Simulation summary

With PBEsol+D3(BJ), we obtain for trigonal InGa$_{2}$P$_{3}$ (P3m1) (+0.5% (0001) biaxial strain) an atomic volume of 21.7 Å3/atom.